DFT results

With ωB97X-D3(BJ), we obtain for the product complex of the gas-phase ligand exchange MoCl4 + Zn(C2H5)2 → Mo(C2H5)Cl3 + Zn(C2H5)Cl (triplet) a Zn-Cl distance (bond that the reaction forms) of 2.31 Å and a Zn-Cl Mayer bond order (bond that the reaction forms) of 0.54.

Calculations on a ligand-transfer intermediate in the gas-phase reaction ZnCl₂ + BH₃ → ZnHCl + BH₂Cl (S = 0, new bonds formed and old bonds not yet broken) with ωB97X-D3(BJ) yield a Zn-Cl distance (bond that the reaction breaks) of 2.24 Å, a Zn-Cl Mayer bond order (bond that the reaction breaks) of 0.69, a B-H distance (bond that the reaction breaks) of 1.29 Å, a B-H Mayer bond order (bond that the reaction breaks) of 0.60, a Zn-H distance (bond that the reaction forms) of 1.74 Å and a Zn-H Mayer bond order (bond that the reaction forms) of 0.38.

With ωB97X-D3(BJ), we obtain for the product complex of the vapor-phase ligand redistribution RhCl(CO)₂ + Zn(C₂H₅)₂ → Rh(C₂H₅)(CO)₂ + Zn(C₂H₅)Cl (S = 0) a Zn-Cl distance (bond that the reaction forms) of 2.32 Å and a Zn-Cl Mayer bond order (bond that the reaction forms) of 0.62.

Calculations on gaseous ZnCl(NMe2)⁺ (doublet, cation of: chloro(dimethylamido)zinc) with ωB97X-D3(BJ) yield a Zn-Cl distance of 2.047 Å, a Zn-N distance of 1.915 Å and a Cl-Zn-N angle of 180 degrees.

With ωB97X-D3(BJ), we obtain for the pre-reactive complex for gas-phase ligand exchange between WCl₅ and Zn(C₂H₅)₂ to form W(C₂H₅)Cl₄ and Zn(C₂H₅)Cl (spin-1/2 state) a Zn-Cl distance (bond that the reaction forms) of 2.94 Å and a Zn-Cl Mayer bond order (bond that the reaction forms) of 0.08.

With ωB97X-D3(BJ), we obtain for an intermediate of the gas-phase ligand exchange Al(CH3)2Cl + Zn(C2H5)2 → Al(C2H5)(CH3)2 + Zn(C2H5)Cl (singlet, with both the old and the new bonds) a Zn-Cl distance (bond that the reaction forms) of 2.36 Å and a Zn-Cl Mayer bond order (bond that the reaction forms) of 0.55.

With ωB97X-D3(BJ), we obtain for the transition state for gas-phase ligand exchange between ZrCl₄ and Zn(C₂H₅)₂ to give Zr(C₂H₅)Cl₃ and Zn(C₂H₅)Cl (singlet reaction channel) a Zn-Cl distance (forming bond) of 2.43 Å and a Zn-Cl Mayer bond order (forming bond) of 0.43.

Calculations on the product complex of the vapor-phase ligand redistribution CrO₂Cl₂ + Zn(C₂H₅)₂ → CrO₂(C₂H₅)Cl + Zn(C₂H₅)Cl (S = 0) with ωB97X-D3(BJ) yield a Zn-Cl distance (bond that the reaction forms) of 2.14 Å and a Zn-Cl Mayer bond order (bond that the reaction forms) of 0.94.